| formula | space group | functional | result |
|---|---|---|---|
| La6ScZn2 | C2/m | r2SCAN meta-GGA | magnetic polarization J 0.015 T; spin polarization at the Fermi level 10 % |
| MgNi9Ge2 | P4/mmm | r2SCAN meta-GGA | magnetic polarization J 0.19 T; spin polarization at the Fermi level -66 % |
| HfCo4Ru | F-43m | r2SCAN meta-GGA | magnetic polarization J 1.16 T; spin polarization at the Fermi level -51 % |
| MnCo$_{5}$Al$_{4}$ | No. 123 | r2SCAN meta-GGA | magnetic polarization J 0.49 T; spin polarization at the Fermi level 40 % |
| Nb$_{7}$Ni$_{6}$ | No. 166 | r2SCAN meta-GGA | magnetic polarization J 0.069 T; spin polarization at the Fermi level -21 % |
| CoMn$_{2}$O$_{6}$ | No. 12 | r²SCAN+U+rVV10 | magnetic polarization J 0.88 T |
| Ac2InCrS6 | P21/c | r2SCAN meta-GGA | magnetic polarization J 0.15 T |
| NiRh2Pt5 | Fmmm | r2SCAN meta-GGA | magnetic polarization J 0.51 T; spin polarization at the Fermi level -13 % |